Computed values

MgZrF6 in Fm-3m
functional: r2SCAN
frequency of the most intense Raman mode above 50 cm⁻¹: 255 cm⁻¹
Raman efficiency of the most intense line above 50 cm⁻¹: 22.4 10⁻⁹ per cm and steradian
combined scattering efficiency of all Raman peaks above 50 cm⁻¹ (longitudinal optical phonons omitted): 36.5 10⁻⁹ per cm and steradian
area of the most intense Raman band as a percentage of the total spectral area: 61 %
maximum zone-center phonon frequency without the nonanalytic correction: 659 cm⁻¹

Li4NCl in R-3m
functional: r2SCAN
remark: with a line 97% as strong at 271 cm⁻¹
frequency of the most intense Raman mode above 50 cm⁻¹: 575 cm⁻¹

MgMoN2 in P63/mmc, no. 194
functional: r2SCAN
frequency of the most intense Raman mode above 50 cm⁻¹: 575 cm⁻¹
Raman efficiency of the most intense line above 50 cm⁻¹: 4410.4 10⁻⁹ per cm and steradian
combined scattering efficiency of all Raman peaks above 50 cm⁻¹ (longitudinal optical phonons omitted): 5103.9 10⁻⁹ per cm and steradian
area of the most intense Raman band as a percentage of the total spectral area: 86 %
maximum zone-center phonon frequency without the nonanalytic correction: 793 cm⁻¹

BeCdSi2P4 in I-4, no. 82
functional: r2SCAN
remark: with a line 83% as strong at 222 cm⁻¹
frequency of the most intense Raman mode above 50 cm⁻¹: 315 cm⁻¹

AgScS2 in R3m, no. 160
functional: r2SCAN
frequency of the most intense Raman mode above 50 cm⁻¹: 199 cm⁻¹
Raman efficiency of the most intense line above 50 cm⁻¹: 672.5 10⁻⁹ per cm and steradian
combined scattering efficiency of all Raman peaks above 50 cm⁻¹ (longitudinal optical phonons omitted): 1702.3 10⁻⁹ per cm and steradian
area of the most intense Raman band as a percentage of the total spectral area: 40 %
maximum zone-center phonon frequency without the nonanalytic correction: 367 cm⁻¹

wurtzite-derived zinc silicon nitride
functional: r2SCAN
frequency of the most intense Raman mode above 50 cm⁻¹: 648 cm⁻¹
Raman efficiency of the most intense line above 50 cm⁻¹: 8.1 10⁻⁹ per cm and steradian
combined scattering efficiency of all Raman peaks above 50 cm⁻¹ (longitudinal optical phonons omitted): 43.7 10⁻⁹ per cm and steradian
area of the most intense Raman band as a percentage of the total spectral area: 19 %
maximum zone-center phonon frequency without the nonanalytic correction: 946 cm⁻¹